Computed values

## Mg4SnGeSi2N8 [P1]
DFT (LDA) results
remark: doubtful: it includes the strain energy of another functional's geometry
energy of mixing from Mg2GeSiN4 and Mg2SnSiN4 in the Pc structure: 7.969 meV/atom